Computed values

With optB88-vdW, we obtain for the (101) surface of Mo4BSi (P4/mcc) (9.2 Å thin film) a DOS within ~0.2 eV of E_F of 0.619 states/eV per atom.

With vdW-DF-cx, we obtain for the (10-10) surface of MgYNi2Si2 (P-3m1) (17.4 Å thin film) a DOS within ~0.2 eV of E_F of 0.582 states/eV per atom.

Calculations on TiW3 (Immm) with r2SCAN+SOC yield a DOS within ~0.2 eV of E_F of 0.725 states/eV per atom and an average band velocity magnitude at E_F of 4.156 10⁵ m/s.

With HSE, we obtain for CaAu2GaAl (P4/nmm) a DOS within ~0.2 eV of E_F of 0.356 states/eV per atom.

With r²SCAN, we obtain for the (11-20) surface of Be2Hf (P6/mmm) (7.5 Å thin film) a DOS within ~0.2 eV of E_F of 0.902 states/eV per atom.

With BEEF-vdW, we obtain for the (10-10) surface of Ba2Cu6P3 (P-62m) (6.7 Å thin film) a DOS within ~0.2 eV of E_F of 0.291 states/eV per atom.

Calculations on BaCaSb (P4/nmm) with optB86b-vdW yield a DOS within ~0.2 eV of E_F of 1.664 states/eV per atom.

Calculations on the (100) surface of Y3Cu2 (Cmmm) (8.9 Å thin film) with DFT-LDA yield a DOS within ~0.2 eV of E_F of 1.306 states/eV per atom.

With r²SCAN, we obtain for the (010) surface of PtSn4-type IrSn4 (5.7 Å thin film) (remark: doubtful) a DOS within ~0.2 eV of E_F of 0.568 states/eV per atom.

Calculations on the (001) surface of Ca2ScO3 (Immm) (4.9 Å thin film) with MS0 yield a DOS within ~0.2 eV of E_F of 0.361 states/eV per atom.

Calculations on a (100)-oriented film of Y4ScSb5 (film thickness ~14 Å, {310}-oriented with respect to the parent cubic axes, Lu in place of the outermost Y) with r²SCAN yield a DOS within ~0.2 eV of E_F of 0.118 states/eV per atom.

Calculations on the (010) surface of Ru3Pt2Ni (Cm) (5.4 Å thin film) with HSE yield a DOS within ~0.2 eV of E_F of 0.556 states/eV per atom, an electron spin polarization in an energy window around E_F of 13.21 % and a max. atomic spin moment m_s of 1.935 μB.

With HSE, we obtain for the (001) surface of TiGa2 (I41/amd) (6.0 Å film) (remark: doubtful) a DOS within ~0.2 eV of E_F of 0.376 states/eV per atom.

Calculations on the (101) surface of IrNi5Zn4 (P4/mmm) (5.2 Å thin film) with DFT-LDA (remark: doubtful: the cells may differ in a second way, such as a distortion that only some of them made, so their differences needn't come from the stated change) yield a DOS within ~0.2 eV of E_F of 0.920 states/eV per atom.

Calculations on the (110) surface of LaIr2Al3 (Cmcm) (6.2 Å thin film) with N12 yield a DOS within ~0.2 eV of E_F of 0.608 states/eV per atom.

With GGA-PBEsol, we obtain for the (001) surface of MgIr2O6 (P4_2/mnm) (13.9 Å thin film) a DOS within ~0.2 eV of E_F of 0.564 states/eV per atom.

With N12, we obtain for Ti6RuFe (I4/mmm) a DOS within ~0.2 eV of E_F of 1.239 states/eV per atom.

Calculations on the (110) surface of NbCo4Al5 (P4/mmm) (6.0 Å film) with HSE yield a DOS within ~0.2 eV of E_F of 0.460 states/eV per atom.

Calculations on the (001) surface of PtPd8Sn2 (Immm) (17.8 Å film) with GGA-PBEsol yield a DOS within ~0.2 eV of E_F of 0.633 states/eV per atom.

With GGA-PBEsol, we obtain for a (11-20) film of CaCu2Al (about 10 Å thick) a DOS within ~0.2 eV of E_F of 0.567 states/eV per atom.

Calculations on the (110) surface of Ba3Au4Cu2 (C2/m) (8.5 Å thin film) with r²SCAN yield a DOS within ~0.2 eV of E_F of 0.369 states/eV per atom.

Calculations on a (10-10)-oriented film of TaCrGe (roughly 12 angstroms thick, using the ordered phase's crystallographic axes, outermost tantalum atoms replaced by niobium) with HSE yield a DOS within ~0.2 eV of E_F of 0.295 states/eV per atom, an electron spin polarization in an energy window around E_F of -21.04 % and a max. atomic spin moment m_s of 3.043 μB.

Calculations on the (110) surface of AgCu4Zn5 (P4/mmm) (6.0 Å thin film) with r²SCAN yield a DOS within ~0.2 eV of E_F of 0.343 states/eV per atom.

With HSE, we obtain for the (100) surface of PtNi2 (C2/m) (11.6 Å thin film) (remark: doubtful: the cells may be in different spin or electronic states, so their differences needn't come from the stated change) a DOS within ~0.2 eV of E_F of 0.232 states/eV per atom, an electron spin polarization in an energy window around E_F of -5.91 % and a max. atomic spin moment m_s of 1.252 μB.

Calculations on the (010) surface of Ca2Pd2Ga (C2/c) (5.6 Å thin film) with GGA-PBEsol yield a DOS within ~0.2 eV of E_F of 0.574 states/eV per atom.

With SG4, we obtain for the (110) surface of Hf3TiPd2 (P4mm) (9.1 Å thin film) a DOS within ~0.2 eV of E_F of 1.008 states/eV per atom.

Calculations on the (100) surface of Sc3PdO (I4/mcm) (6.0 Å thin film) with r²SCAN yield a DOS within ~0.2 eV of E_F of 0.856 states/eV per atom.

With WC, we obtain for the (11-20) surface of BaAuO2 (P6_3/mmc) (10.5 Å thin film) (remark: doubtful: a missing or small moment may come from starting with too little spin, or none) a DOS within ~0.2 eV of E_F of 1.561 states/eV per atom.

Calculations on the (101) surface of La5Ag4Cu (P4/mmm) (10.8 Å film) with vdW-DF-cx yield a DOS within ~0.2 eV of E_F of 1.018 states/eV per atom.

With r²SCAN, we obtain for the (100) surface of MnIr2Co (I-4m2) (3.6 Å thin film) a DOS within ~0.2 eV of E_F of 0.880 states/eV per atom, an electron spin polarization in an energy window around E_F of -24.98 % and a max. atomic spin moment m_s of 4.106 μB.

With r2SCAN+SOC, we obtain for the (110) surface of Ti3Zn2Ga (P4/mmm) (7.9 Å thin film) a DOS within ~0.2 eV of E_F of 1.145 states/eV per atom.

With optB88-vdW, we obtain for a (100)-oriented film of MoRu2Ni (film thickness ca. 8 Å, Miller–Bravais indices {11-20} in the underlying hexagonal lattice) a DOS within ~0.2 eV of E_F of 1.223 states/eV per atom.